First-principles data

## InGaZnO4 in the amorphous phase, O atom (bonded to 1 In and 2 Ga at 1.89 to 2.20 Å), defect-free, quenched sample 1
LAK on r²SCAN geometries results
remark: such values missed their lab check; a learned potential made the glass
C_Q (e²qQ/h) of ¹⁷O: 4.65 MHz